Computed values

PBEsol0 predicts that In2AlGa5N2As6 (Cm) has a calculated band-gap energy of 0.0 eV.

r2SCAN gives SnGe3Si8 (P3m1) a calculated maximum bandgap in the neighbourhood of the Fermi energy of 0.351 eV and a calculated HOMO-LUMO gap of 0.351 eV.